Calculated properties

compound & symmetry & case & functional & remark & result \\
\hline
magnesium silicide & - & film with its surfaces parallel to the (110) planes, ~11 Å thick & DFT-PBE & - & theoretical band gap E_g 0.25 eV \\
Ni3In2Sb2 & Cm & (010) surface, 6.1 Å film & DFT-PBE & - & average nearest-neighbour interatomic distance 2.567 Å; z_max − z_min of the slab's atomic positions 4.794 Å; shortest interatomic contact 2.500 Å \\
tetragonal Co2 Fe1 Pd1 & P4mm & - & PET-OMat-S (machine-learned potential) & - & volume 12.3 Å^3/atom \\
rhombohedral Si3 Sn1 & R3m & Ga on the Si site (next to 3 Si and 1 Sn), biaxially strained by +3% in the (0001) plane ({111} in cubic notation), substituted fraction 1/21 & MACE-MPA-0 (machine-learned potential) & - & substitution energy E_sub -0.09 eV \\
trigonal C5 Ge1 Sn6 & P3m1 & As on the C site (site 5 of 5), 1 out of 15 & rVV10 & - & density of states within about 0.4 eV of the Fermi energy 0.254 states/eV per atom \\
hexagonal Al3 Lu1 & P6₃/mmc & (10-10) facet, film 10.5 angstroms in thickness & r2SCAN+D4 & doubtful: it includes the strain energy of another functional's geometry & surface energy σ 1.37 J/m2 \\
trigonal Cd1 Hg1 S1 Te1 & P3m1 & (11-20) facet, film 4.4 angstroms in thickness & DFT-PBEsol & - & IP 5.59 eV \\
strontium telluride & - & film with its surfaces parallel to the (110) planes, ~9 Å thick, outermost Sr replaced by Pb & DFT-PBEsol & - & IP 5.08 eV \\
monoclinic Al3 Lu1 O6 & Cm & - & MACE-MPA-0+D3(BJ) (machine-learned potential) & - & volume 10.8 Å^3/atom \\
cubic Al1 Mo1 Ti2 & Fm-3m & neutral Ti vacancy defect, 32-atom supercell, referenced to the pure elements & PET-OMAD-S (machine-learned potential) & - & formation energy 2.91 eV \\
monoclinic Cd2 S1 Se2 Zn1 & Cm & Cu on the Zn site (next to 1 S and 3 Se), 16.7% Cu-doped & DFT-r2SCAN & doubtful: the moment doesn't fit the electron count, so bands are partly filled on this k-mesh & theoretical width of the largest electronic gap close to E_F 1.010 eV; theoretical gap between the highest occupied and lowest unoccupied levels 0.000 eV \\
trigonal As2 Ga1 In2 Sb1 & P3m1 & neutral In vacancy defect (next to 3 As and 1 Sb), simulation box of 24 atoms & DFT-PBEsol & - & mean radial shift ⟨Δr⟩ of the defect's first neighbours (negative if inward) -0.405 Å; largest displacement of a host atom 0.636 Å \\
orthorhombic Cd1 Cs1 N2 Y1 & P222 & - & optB88-vdW & - & electron effective mass m* 0.30 m0 \\
TiMoN2 & P-3m1 & C substituting for N, 1 in 18 & PET-MAD-S 1.6 (machine-learned potential) & - & substitution energy E_sub 1.52 eV \\
trigonal C2 N1 Zr3 & P-31m & S on the C site (site 1 of 3), 1 out of 12 & DFT-PBEsol & - & a 5.639 Å; c-axis length 5.520 Å; mean dopant–neighbour distance over the 6 closest atoms 2.491 Å; relative variation of the volume per atom 1.979 % \\
B20 RuGe & - & (001) facet, film 7.3 angstroms in thickness & DFT-PBE & - & average nearest-neighbour interatomic distance 2.484 Å; z_max − z_min of the slab's atomic positions 5.820 Å; shortest interatomic contact 2.474 Å \\